Compound, Space group, Case, Method, Result, experimental value
ordered PbS0.25Se0.25Te0.5, "P2/m, No. 10", -, PBEsol, relative energy vs. Cmmm ordering -44.35 meV atom⁻¹, -
CoAl2SO8, "Cmmm, No. 65", -1.6% isotropic strain within the (001) plane, PBEsol+SOC, N(E) within ~0.4 eV of E_F 0.227 states/eV per atom; highest spin moment of any atom 0.655 μB; maximum absolute site-resolved orbital moment m_orb 0.006 μB, -
TcCuF6, "R-3, No. 148", -1.5% isotropic strain within the (0001) plane, PBEsol, cell volume per atom 12.1 Å³/atom, -
Cr3Fe5, "Cmmm, No. 65", -, LDA, net spin moment 0.14 μB/atom, -
Nb7Ni, "R-3m, No. 166", -, HSEsol, theoretical E_g 0.00 eV, -
chalcopyrite AgInSe2, -, -, evGW0@r2SCAN, theoretical E_g 0.72 eV, band gap 1.24 eV (chalcopyrite)
RbBrI6, R-3m, -, HLE16, onset of the high-absorption region (α ≥ 10/μm) 1.615 eV; reflectance R at λ = 589 nm 32.65 %; n at 193 nm 1.463; optical extinction coefficient at a wavelength of 193 nm 0.000, -
Co5Cu, P-6m2, -, GAM, net spin moment 1.42 μB/atom, -
HfRh5, "Cmmm, No. 65", +0.5% isotropic strain within the (001) plane, HSE06, theoretical E_g 0.00 eV, -
ordered Al0.5Ga0.5, "Amm2, No. 38", -, r2SCAN, cell volume per atom 17.5 Å³/atom, -
V5Al4, "I4/mmm, No. 139", +0.5% isotropic strain within the (110) plane, r2SCAN, theoretical E_g 0.00 eV, -
Ba3SnS4, "P4/mmm, No. 123", -, LDA, directionally averaged hole effective mass (harmonic mean) 0.235 mₑ, -
V4Mn5, "I4/mmm, No. 139", shear strain of +4.5% between the [001] and [100] directions, PBEsol, N(E) within ~0.2 eV of E_F 0.971 states/eV per atom; E(ε) − E(0) 6.706 meV atom⁻¹; shearing stress 4.222 GPa, -
Al2Te3, "I41md, No. 109", -, r2SCAN, directionally averaged hole effective mass (harmonic mean) 0.454 mₑ; G_VRH 13.12 GPa; VRH-averaged elastic modulus E 32.50 GPa; elastic modulus C11 54.17 GPa; elastic modulus C12 10.94 GPa, -
CaLiGe, "P63/mmc, No. 194", -, PBEsol, compression modulus 41 GPa, -
La2W, I4/mmm, -, PBEsol, enthalpy of formation 0.57 eV atom⁻¹, -